We ran DFT (r2SCAN) on Ga1 Ge1 In7 P7 (space group P1) (pair arrangement: intermediate) and found that its defect–defect interaction energy (negative if attractive) is -0.004 eV.

When Ag1 B4 Ni7 (space group Imma) (pair arrangement: intermediate) is calculated with AM05 (remark: doubtful: it includes the strain energy of another functional's geometry), the defect–defect interaction energy (negative if attractive) is -0.165 eV.

We ran MACE-MPA-0+D3(BJ) (machine-learned potential) on In3 P1 Si3 Te8 (space group P1) (pair in the close arrangement) and found that its defect–defect interaction energy (negative if attractive) is 0.053 eV.

We ran hybrid DFT (HSE06) on Au2 Ca9 Mg9 Pd16 Si18 (space group C2/m) (widely separated impurity pair) (remark: doubtful: it includes the strain energy of another functional's geometry) and found that its defect–defect interaction energy (negative if attractive) is 0.028 eV.

When O8 Pb1 Si1 Sn5 (space group Imm2) (widely separated impurity pair) is calculated with DFT (PBEsol) (remark: doubtful: the cells may differ in a second way, such as a distortion that only some of them made, so their differences needn't come from the stated change), the defect–defect interaction energy (negative if attractive) is -0.071 eV.

When VIn7Se8 (space group P-6m2) (close pair) is calculated with HSE06+D3(BJ) (remark: doubtful: it includes the strain energy of another functional's geometry), the defect–defect interaction energy (negative if attractive) is 1.810 eV.

We ran r2SCAN+SOC on O9 Pb1 Ti8 (space group R3m) (widely separated impurity pair) (remark: doubtful: it includes the strain energy of another functional's geometry) and found that its defect–defect interaction energy (negative if attractive) is -0.396 eV.

We ran DFT (r2SCAN) on Ga1 Ge2 Si13 W8 (space group Cm) (pair arrangement: intermediate) (remark: doubtful: the reference from which the result counts may be unsound) and found that its defect–defect interaction energy (negative if attractive) is 0.259 eV.

When Rh3Al2Pt22 (space group P1) (close pair) is calculated with DFT (PBEsol) (remark: doubtful: the reference from which the result counts may be unsound), the defect–defect interaction energy (negative if attractive) is 0.217 eV.

We ran hybrid DFT (HSE06) on Ba3 Ca1 Cl1 O8 Ru2 (space group C2/m) (pair in the close arrangement) (remark: doubtful: it includes the strain energy of another functional's geometry) and found that its defect–defect interaction energy (negative if attractive) is -6.603 eV.

We ran hybrid DFT (HSE06) on Cd1 Pd8 Te6 (space group Cm) (pair in the close arrangement) (remark: doubtful: it includes the strain energy of another functional's geometry) and found that its defect–defect interaction energy (negative if attractive) is 0.282 eV.

We ran hybrid DFT (HSE06) on B2 Cl1 F9 Ni2 (space group P1) (widely separated impurity pair) (remark: not the ground state; doubtful: it includes the strain energy of another functional's geometry) and found that its defect–defect interaction energy (negative if attractive) is 0.513 eV.